First-principles data

Within GGA-PBEsol, Na2LiN3O6 [Imm2] is found to have an atomic volume of 12.2 Å³ per atom.

A neutral H interstitial in ZrN [P63/mmc] (under +0.8% of biaxial strain in the (0001) plane, 36-atom cell, Zr-rich) was studied in GGA-PBEsol, where its energy of formation equals 0.50 eV.